| formula | space group | system | functional | remark | result |
|---|---|---|---|---|---|
| rock-salt zirconium nitride | Fm-3m | - | r²SCAN | not checked against measurements; the phonons aren't converged | product ρλ of resistivity and mean free path (constant mean free path) 6.68 ×10⁻¹⁶ Ω m² |
| CrB-type HfAl | Cmcm | r2SCAN structure, axes a < c < b | LAK | - | product ρλ of resistivity and mean free path (constant mean free path, along a) 7.07 ×10⁻¹⁶ Ω m²; product ρλ of resistivity and mean free path (constant mean free path, along b) 21.1 ×10⁻¹⁶ Ω m²; product ρλ of resistivity and mean free path (constant mean free path, along c) 19.6 ×10⁻¹⁶ Ω m²; product ρλ of resistivity and mean free path (constant mean free path, from the conductivity's mean over directions) 12.5 ×10⁻¹⁶ Ω m² |
| YPd₂Si | Pnma | r2SCAN-relaxed structure, c < b < a | HSE | - | product ρλ of resistivity and mean free path (constant mean free path, along a) 35.9 ×10⁻¹⁶ Ω m²; product ρλ of resistivity and mean free path (constant mean free path, along b) 20.1 ×10⁻¹⁶ Ω m²; product ρλ of resistivity and mean free path (constant mean free path, along c) 53.9 ×10⁻¹⁶ Ω m²; product ρλ of resistivity and mean free path (constant mean free path, from the conductivity's mean over directions) 31.2 ×10⁻¹⁶ Ω m² |
| Cu3Au-type Mg₃In | - | r2SCAN-relaxed structure | r²SCAN | - | product ρλ of resistivity and mean free path (constant mean free path) 9.64 ×10⁻¹⁶ Ω m² |